Computed values

Mg2CdZn2Te5 (C2), temperature: 300 by derived from AMSET without the carriers' screening of phonons (r²SCAN's bands fitted to HSE06's, with spin-orbit coupling), and from the phonons' Boltzmann equation (r²SCAN+rVV10) -> dimensionless figure of merit at 900 K, optimized over hole concentration, with the phonon thermal conductivity scaled from 300 K 0.532
monoclinic ferric arsenate (P21/c) by DFT-r2SCAN -> theoretical density 4.30 g/cm³, decomposition energy ΔEd (compound minus competing phases) -29 meV/atom, atomization energy per atom 4.61 eV atom⁻¹ [experiment: density = 4.32 g/cm³ (monoclinic, single crystal, specific gravity)]
Ba3V4O13 (C2/c) by DFT-r2SCAN -> formation energy -2.96 eV atom⁻¹
Bi3AsTe6 (R3m) by r²SCAN with independent particles and HSE06's gap -> polarization anisotropy of the absorption onset 0.00 eV, high-frequency dielectric constant ε∞ in the independent-particle approximation 24.41, theoretical maximum solar cell efficiency for a film 500 nm thick 23.1 %, linear absorption coefficient at a wavelength of 589 nm 72.47 per μm
LiGe3SbTe5 (Cm) by DFT-r2SCAN -> electronic part of the relative permittivity at the r²SCAN level 29.34
CeCu4Ga4Al4 (I4/mmm) by DFT-r2SCAN -> theoretical density 6.50 g/cm³, decomposition energy ΔEd (compound minus competing phases) 45 meV/atom, atomization energy per atom 3.79 eV atom⁻¹, N(EF) 0.32 per eV per atom
TlNbSe2 (P-6m2) by r²SCAN, for the best-conducting or the mean polarisation (remark: above a zero of ε1 at 0.33 eV that is too damped to count) -> lowest plasmon energy (best-conducting or mean polarization) 18.97 eV
La3InO6 (Cmc21) by derived from AMSET without the carriers' screening of phonons (r²SCAN's bands fitted to HSE06's, with spin-orbit coupling), and from the phonons' Boltzmann equation (r²SCAN) -> n-type zT_max at 900 K with κ_lat extrapolated from 300 K 0.1206
Mg7SiN6 (Ibam) by DFT-r2SCAN -> κL along the highest-κ direction at 300 K (r2SCAN, BTE) 9.26 W m-1 K-1
HgCdO2 (C2/m) by DFT-r2SCAN -> theoretical density 8.89 g/cm³, decomposition energy ΔEd (compound minus competing phases) -17 meV/atom, atomization energy per atom 2.66 eV atom⁻¹
Fe2VSi (Fm-3m), gap: HSE06, wavelength: 193, period: 100, width: 30, height: 150 by Meep, on r²SCAN -> ER of the wire-grid polarizer (WGP) at 193 nm 22.3 dB, WGP transmittance at 193 nm 29 %
Zn3TeS2 (Cc) by r²SCANh -> calculated direct band gap 2.65 eV, calculated fundamental gap including spin–orbit effects 2.55 eV, theoretical density 4.82 g/cm³, decomposition energy ΔEd (compound minus competing phases) 42 meV/atom
W2Mn3Si (P63/mmc) by r²SCAN, for the best-conducting or the mean polarisation (remark: above a zero of ε1 at 1.02 eV that is too damped to count) -> lowest plasmon energy (best-conducting or mean polarization) 23.43 eV
Ba2HfS4 (I4/mmm) by DFT-HSE06 -> HSE06 mean effective mass m* of the heavier charge carrier 0.981 m0
Na4CoO3 (Cc) by r²SCAN+U -> maximum longitudinal piezoelectric strain coefficient 14.21 pC/N, highest longitudinal piezoelectric stress constant 0.85 C/m², maximum e31,f 0.64 C/m², hydrostatic piezoelectric charge coefficient 6.4 pC/N, highest piezoelectric charge constant in shear 16.5 pC/N
HfTi2N2 (010) surface (Immm) by DFT-r2SCAN -> vacuum work function 3.06 eV